Within r2SCAN meta-GGA, Cd incorporated on the In sublattice (Cd$_{In}$) (site 1 of 2) in CaIn$_6$Sn in P4/mmm (substituted fraction x = 1/24) (remark: doubtful) is found to have an average DOS within approximately ±0.4 eV of the Fermi level of 0.405 states/eV per atom.

I substituting for Se in La4PtSeS2 in P2/m (1 in 4) was studied in HSE06 hybrid DFT, where its average DOS within approximately ±0.4 eV of the Fermi level equals 0.487 states/eV per atom.